TASK gives V_Si near the nitrided SiO2/4H-SiC interface on the polar faces (3.2 Å into the 4H-SiC from interface 1, the Si face, (0001), of 4H-SiC against nitrided SiO2) (remark: one site in one model; the same calculation in HSE06 missed its lab check) a -2/-3 CTL referenced to the 4H-SiC VBM of 2.40 eV and a -3/-4 CTL referenced to the 4H-SiC VBM of 2.92 eV.